rubidium lead fluoride (space group #161) by DFT-PBEsol → cell volume per atom 20.6 Å³ per atom